Simulation summary

cubic yttria, Ge at the Y position next to Si at the Y position | PBE0 | pairing energy for (Ge(Y)–Si(Y)) (q = +3) formed from Ge(Y) (q = +1) + Si(Y) (q = +2) (energy released on pairing): 0.42 eV | pairing energy for (Ge(Y)–Si(Y)) (q = +2) formed from Ge(Y) (q = +1) + Si(Y) (q = +1) (energy released on pairing): 0.55 eV | pairing energy for (Ge(Y)–Si(Y)) (q = 0) formed from Ge(Y) (q = -1) + Si(Y) (q = +1) (energy released on pairing): 1.23 eV | pairing energy for (Ge(Y)–Si(Y)) (q = -2) formed from Ge(Y) (q = -1) + Si(Y) (q = -1) (energy released on pairing): 0.70 eV
brownmillerite Sr2ScGaO5, missing O atom, on the 8c site with fractional coordinates (0.01, 0.75, 0.25) | r2SCAN with HSE06 band edges (remark: further charges may be stable) | spectral width of the emission at room temperature (h⁺ capture, initial q = +1): 0.63 eV
beta-gallium(III) oxide in C2/m, neutral missing Ga atom, 4i site at (0.09, 0, 0.29), Ga-rich conditions | DFT (r2SCAN) | defect formation energy (no ionic relaxation): 10.30 eV | total magnetic moment change ΔM: 1 Bohr magnetons
BaSixGe1−xO3 (x = 0.5) in P2_12_12_1, random mixed crystal | DFT (r2SCAN) | average silicon–oxygen nearest-neighbour (NN) separation: 1.64 Å | average germanium–oxygen nearest-neighbour (NN) separation: 1.76 Å
Ca2MnWO6 in P21/c, (001) surface, ending in half a plane of Ca over O, O, O, MnW, O, O, O, 2 Ca and O | r2SCAN+U | local magnetic moment of the topmost Mn atoms: 4.02 Bohr magnetons
tetragonal BST50 in I4mm, v(O) migration, ion charge: -2, path: the easiest | r2SCAN on a learned potential's paths | diffusion barrier: 0.48 eV
Cd3O2S in Cc, Gd on Cd's site, site 4a at 0.06 0.23 0.51 | r2SCAN with HSE06 band edges (remark: further charges may be stable; 4f levels left out) | transition level ε(0/+1) measured from the VBM: 1.13 eV | transition level ε(0/+1) measured down from the CBM: 0.01 eV
CsAsSe2 in Pbca, Ba on Cs's site | hybrid DFT (HSE06) | transition level ε(0/+1) measured from the VBM: 1.48 eV | transition level ε(0/+1) measured down from the CBM: 0.53 eV | transition level ε(-1/0) measured from the VBM: 1.68 eV | transition level ε(-1/0) measured down from the CBM: 0.32 eV
4H-silicon carbide, Ni at an interstitial site | r2SCAN with HSE06 band edges (remark: further charges may be stable) | zero-phonon line for electron capture in charge state +1: 2.44 eV | reorganization energy for electron capture by the q = +1 defect: 0.29 eV | mean energy of the phonons coupled to electron capture by a center of charge +1: 93 meV | S (Huang–Rhys, lower bound) for e⁻ capture at q = +1: 3.1 | classical barrier for nonradiative electron capture in the +1 charge state: 4.06 eV | Eem (radiative e⁻ capture, initial charge +1): 2.16 eV
rhombohedral GaAlP2 in R3m, self-localized hole | DFT (r2SCAN) (remark: no self-trapped carrier was found) | polaron binding energy: 0.00 eV
monoclinic CdZnS2(010) in Cm, CdZnS2 termination above CdZnS2, from the bulk band edges | DFT (r2SCAN) | conduction band minimum below the vacuum level: 4.29 eV
hexagonal germania, Hf at the Ge position next to Y at the Ge position | PBE0 (remark: Hf_Ge–Y_Ge(-1) is lower with its parts further apart; Y_Ge can rearrange into a lower defect) | pairing energy for (Hf(Ge)–Y(Ge)) (q = -1) formed from Hf(Ge) (q = 0) + Y(Ge) (q = -1) (energy released on pairing): -0.23 eV
tetragonal TiNbN2 in P4/mmm | DFT (r2SCAN) | E_form: -1.52 eV per atom
orthorhombic BTO, Al at the Ti position | hybrid DFT (HSE06) (remark: By its imaginary polar vibration the perfect crystal would distort at 0 K, and these numbers are for the undistorted form) | transition level ε(-1/+1) measured from the VBM: 0.92 eV | transition level ε(-1/+1) measured down from the CBM: 3.01 eV
Cd(NH3)2B6O10N2H6 in Fdd2, (100) surface, ending in O (out of CdN2O2) over B (out of NH3BO), O, B, half a plane of H, half a plane of O, half a plane of H, NH3O (out of NH3BO), HB, CdN2O (out of CdN2O2) and HB, from the bulk band edges | r2SCAN+rVV10 | conduction band minimum below the vacuum level: 2.56 eV
SnS2 in Fd-3m, S vacancy | r2SCAN with HSE06 band edges | number of unpaired electrons in the +2 charge state: 0.00 | number of unpaired electrons in the +1 charge state: 1 | number of unpaired electrons in the 0 charge state: 0.00
wurtzite beryllia in P6_3mc, B at the Be position next to F at the O position | DFT (r2SCAN) (remark: B_Be–F_O(-4) can rearrange into a lower defect; B_Be–F_O(-4) may not be converged; B_Be–F_O can rearrange into a lower defect) | pairing energy for (B(Be)–F(O)) (q = -4) formed from B(Be) (q = -3) + F(O) (q = -1) (energy released on pairing): 2.23 eV
orthorhombic CeFe2Al10(111) in Cmcm, half a layer of Fe termination above Al | DFT (r2SCAN) | surface energy: 1.58 J m-2
quartz-type boron arsenate in P3_121, H at an interstitial site, growth conditions most conducive to defect formation | r2SCAN with HSE06 band edges | defect formation energy at the valence band maximum (q = +1): -2.01 eV | defect formation energy at the valence band maximum (q = 0): 2.22 eV | defect formation energy at the valence band maximum (q = -1): 5.97 eV
monoclinic Cd3Se2S in Cc, Se-on-Cd antisite, Wyckoff position 4a (0.0, 0.24, 0.51) | r2SCAN+rVV10 with HSE06 band edges (remark: further charges may be stable) | number of unpaired electrons in the +2 charge state: 0.00 | number of unpaired electrons in the +1 charge state: 1 | number of unpaired electrons in the 0 charge state: 0.00
orthorhombic Ti3GaC(021) in Cmcm, half a layer of Ti termination above Ti | DFT (r2SCAN) | E_vac − EF: 3.64 eV
tetragonal Cd3BeTe4 in I-42m, Ni at the Cd position, Wyckoff position 2a (0, 0, 0) | r2SCAN+rVV10 with HSE06 band edges | transition level ε(-1/0) measured from the VBM: 1.17 eV | transition level ε(-1/0) measured down from the CBM: 0.90 eV
orthorhombic Er(SeO3)Cl(010) in Pnma, O termination above ErSeOCl, from the bulk band edges | DFT (r2SCAN) (remark: 4f levels left out) | conduction band minimum below the vacuum level: 2.83 eV
Sc2WMn3 in C2/m, (001) surface, ending in half a plane of Mn over Sc | DFT (r2SCAN) | local magnetic moment of the topmost Mn atoms: 3.92 Bohr magnetons | local magnetic moment of the topmost W atoms: 0.35 Bohr magnetons
monoclinic rubidium dihydrogen phosphite in P2_1/c, Ba at the Rb position, site multiplicity 4, Wyckoff letter e, coordinates 0.05 0.02 0.23 | r2SCAN with HSE06 band edges | number of unpaired electrons in the +1 charge state: 0.00 | number of unpaired electrons in the 0 charge state: 1 | number of unpaired electrons in the -1 charge state: 0.00
triclinic Na2Ca3Si6O16 in P-1, H at an interstitial site | r2SCAN with HSE06 band edges | transition level ε(-1/+1) measured from the VBM: 3.79 eV | transition level ε(-1/+1) measured down from the CBM: 2.29 eV
CdGe(As1−xPx)2 (x = 0.625) in I-42d, random mixed crystal | r2SCAN+rVV10 | atomic volume: 23.2 Å^3/atom
hexagonal SrCuSb in P6_3/mmc, Sr-on-Cu antisite | hybrid DFT (HSE06) | transition level ε(0/+1) measured from the VBM: 0.37 eV | transition level ε(0/+1) measured down from the CBM: 0.03 eV
Sr2ZnP2 in Ibam, P vacancy | r2SCAN+rVV10 with HSE06 band edges (remark: further charges may be stable) | emission bandwidth at room temperature for electron capture by a center of charge +2: 0.36 eV
tetragonal Ba2SrRuO6(101) in I4/m, half a layer of O termination above Sr | DFT (r2SCAN) | E_vac − EF: 2.77 eV
hexagonal CuAuGa2O4 in P-6m2, self-localized hole | DFT (r2SCAN) (remark: no self-trapped carrier was found) | polaron binding energy: 0.00 eV
hexagonal BaGaGe in P6_3/mmc, neutral missing Ga atom, Ga-rich growth conditions | DFT (r2SCAN) (remark: Another defect let the crystal relax to a form that is 3 meV per atom lower, so the crystal may be unstable, though in a metal so small a gain may come from the sampling of k-points) | defect formation enthalpy ΔHf: 0.86 eV